Computed values

Within r2SCAN meta-GGA, B<sub>2</sub>BaMnO<sub>5</sub> (P2<sub>1</sub>/c, monoclinic) is found to have a maximum local magnetic moment of 4.07 μB, a spontaneous magnetization of 0.00 T and a FM stabilisation energy against the most favourable competing order of -35 meV per magnetic atom.
K2UO4 (I4/mmm) was studied in r2SCAN meta-GGA, where its ρ<sub>calc</sub> equals 5.08 g/cm3, its formation energy ΔE<sub>cp</sub> relative to the most competing phases equals -65 meV atom⁻¹ and its cohesive energy (E<sub>coh</sub>) equals 5.50 eV/atom.
Within r2SCAN meta-GGA, a (001)-oriented surface of Co<sub>5</sub>Sc<sub>6</sub> (I4/mmm, tetragonal) is found to have an E<sub>surf</sub> of 1.0 J/m².
Ir<sub>3</sub>Ru<sub>2</sub> (C2/c, monoclinic) was studied in r2SCAN meta-GGA, where its magnetic moment equals 0.0 μB per atom.
Within r2SCAN meta-GGA, a (10-13)-oriented surface of InNdZn (P6<sub>3</sub>/mmc, hexagonal) is found to have an E<sub>surf</sub> of 1.0 J/m².
Within DFT-LDA, a (001)-oriented surface of Ir<sub>2</sub>Si (Pnma, orthorhombic) is found to have a work function of 5.3 eV.
Al<sub>4</sub>As<sub>4</sub>CdS (R3m, rhombohedral) was studied in a fit to the RPA's screening (on r2SCAN's bands), where its inverse range of the dielectric screening equals 1.18 Å⁻¹.
Within r2SCAN meta-GGA, LaNi<sub>3</sub> (R-3m, rhombohedral) (remark: the magnetic order is undecided) is found to have a magnetic moment of 0.1 μB per atom.
The (001) surface of Nb5Ge3 (I4/mcm) was studied in r2SCAN meta-GGA, where its work function equals 3.8 eV.
Within r2SCAN+rVV10, Nb<sub>2</sub>SeTe<sub>2</sub> (P2<sub>1</sub>/m, monoclinic) is found to have a ρ<sub>calc</sub> of 6.73 g/cm3, a formation energy ΔE<sub>cp</sub> relative to the most competing phases of 64 meV atom⁻¹, a cohesive energy (E<sub>coh</sub>) of 4.91 eV/atom and a N(E<sub>F</sub>) of 0.36 per eV per atom.
Within r2SCAN meta-GGA, ZrPdGa2 (Pnma) is found to have a magnetic moment of 0.0 μB per atom.
Within r2SCAN+rVV10, AuBa<sub>8</sub>Sb<sub>5</sub> (I-4, tetragonal) is found to have a formation energy of -1.3 eV/atom.
Within r2SCAN meta-GGA, InB3O6 (P63mc) is found to have a formation energy of -2.3 eV/atom.
Cd<sub>5</sub>Co<sub>2</sub>Hf<sub>4</sub> (P2/m, monoclinic) was studied in BEEF-vdW, where its ρ<sub>calc</sub> equals 10.39 g/cm3, its formation energy ΔE<sub>cp</sub> relative to the most competing phases equals 27 meV atom⁻¹ and its N(E<sub>F</sub>) equals 0.61 per eV per atom.
Within r2SCAN meta-GGA, a (112)-oriented surface of BaCuZn<sub>2</sub> (Cmcm, orthorhombic) is found to have an E<sub>surf</sub> of 0.7 J/m².
lanthanum hafnium oxide pyrochlore was studied in HSE06 hybrid DFT, where its ε<sub>inf</sub> equals 4.05, its frequency of the softest optical mode at the Brillouin-zone center equals 45 1/cm and its highest zone-centre phonon wavenumber with the longitudinal-optical (LO) correction equals 761 1/cm.
Within the study of a defect (r2SCAN, against HSE06's band edges), Ni on Si's site in BeSiAsP (Cc) is found to have a defect formation energy at mid-gap under the most favorable growth conditions of 1.91 eV.
A (001)-oriented surface of Ni<sub>5</sub>Pd<sub>7</sub> (C2/m, monoclinic) was studied in RPBE, where its RPBE E<sub>ads</sub>(H<sub>2</sub>O, molecular) equals -0.10 eV.
Within r2SCAN meta-GGA, the (113) surface of Ca5Rh14B10 (Fmmm) is found to have an E<sub>surf</sub> of 2.0 J/m².
Within r2SCAN meta-GGA, NSc<sub>3</sub>Si (P4/mbm, tetragonal) is found to have a maximum local magnetic moment of 0.14 μB, a spontaneous magnetization of 0.10 T, an abs((N_↑ − N_↓)/(N_↑ + N_↓)) at E<sub>F</sub> of 15 % and a FM stabilisation energy against the most favourable competing order of 9 meV per magnetic atom.
Ba<sub>2</sub>Sb<sub>2</sub>Zn (Ibam, orthorhombic) was studied in r2SCAN+rVV10, where its shear modulus of elasticity equals 20 GPa and its Young's modulus (Y) equals 50 GPa.
Within r2SCAN meta-GGA, ordered Mg<sub>0.75</sub>Zn<sub>0.25</sub>S (P-43m, cubic) is found to have a ρ<sub>calc</sub> of 2.53 g/cm3, a formation energy ΔE<sub>cp</sub> relative to the most competing phases of 35 meV atom⁻¹ and a cohesive energy (E<sub>coh</sub>) of 3.77 eV/atom.
CdCu<sub>2</sub>PbSSe<sub>3</sub> (Cm, monoclinic) was studied in r2SCAN meta-GGA, where its V/N equals 25 A^3/atom.
trigonal ferric phosphate was studied in r2SCAN+U, where its ρ<sub>calc</sub> equals 3.01 g/cm3 and its formation energy ΔE<sub>cp</sub> relative to the most competing phases equals 16 meV atom⁻¹. In experiments on it, the density is 3.05 g/cm³ (α, 298 K, average of five determinations, crystal structure).